Computed values

Task: estimate the r2SCAN result for the point defect V_Se× (site 2 of 5) in ordered CdS0.25Se0.625Te0.125 (Cm, no. 8) (pure-element reservoirs, 32-atom supercell).
Answer: defect formation enthalpy ΔHf 3.0 eV

Task: estimate the r2SCAN result for a neutral As-on-Te antisite (site 2 of 2) in Sc6GeAs2Te3 (P-1) (36-atom cell, from the pure elements).
Answer: defect formation enthalpy ΔHf -0.2 eV

Task: estimate the PBEsol result for the point defect V_Co× in Ti5Mn4Co (P4/mmm, no. 123) (pure-element reservoirs, 40-atom supercell).
Answer: defect formation enthalpy ΔHf 2.2 eV

Q: What does HSE06 give for the point defect C_N× in CrTiCN (P-1, no. 2) (pure-element reservoirs, 32-atom supercell) (remark: doubtful: it includes the strain energy of another functional's geometry)?
A: The defect formation enthalpy ΔHf is 3.5 eV.

Q: What does MS-B86bl give for the point defect Si_C× (4-fold site) in ordered Ge2.5Si2.5C (P3m1, no. 156) (pure-element reservoirs, 36-atom supercell) (remark: doubtful: it includes the strain energy of another functional's geometry)?
A: The defect formation enthalpy ΔHf is -2.0 eV.

Q: What does r2SCAN give for the point defect V_S× (site 2 of 2) in ordered Cd0.5Zn0.5S0.75Se0.25 (Fmm2, no. 42) (pure-element reservoirs, 32-atom supercell)?
A: The defect formation enthalpy ΔHf is 3.1 eV.

Task: estimate the PBEsol result for the point defect V_O× in UOTe (P4/nmm, no. 129) (pure-element reservoirs, 24-atom supercell).
Answer: defect formation enthalpy ΔHf 5.7 eV

Task: estimate the HSE06 result for the point defect Ni_Zr× in Zr2NiAsP (P63/mmc, no. 194) (pure-element reservoirs, 30-atom supercell) (remark: doubtful: it includes the strain energy of another functional's geometry).
Answer: defect formation enthalpy ΔHf 3.3 eV

Q: What does MACE-MPA-0 (machine-learned potential) give for the point defect V_Bi× (site 1 of 3) in Bi5S7 (C2/m, no. 12) (36-atom host supercell, Bi-rich regime)?
A: The defect formation enthalpy ΔHf is 0.0 eV.

Task: estimate the HSE06 result for a neutral vanadium antisite on the gallium site in VMnGa (I4mm, no. 107) (pure-element reservoirs, 27-atom supercell) (remark: doubtful: it includes the strain energy of another functional's geometry).
Answer: defect formation enthalpy ΔHf -0.8 eV

Task: estimate the r2SCAN result for the point defect Co_Ni× (site 3 of 3) in Fe2CoNi5 (Pbam, no. 55) (pure-element reservoirs, 32-atom supercell).
Answer: defect formation enthalpy ΔHf 0.1 eV

Task: estimate the PBEsol result for the point defect Te_Sb× in Y2SbTe (R-3m, no. 166) (pure-element reservoirs, 28-atom supercell).
Answer: defect formation enthalpy ΔHf -0.3 eV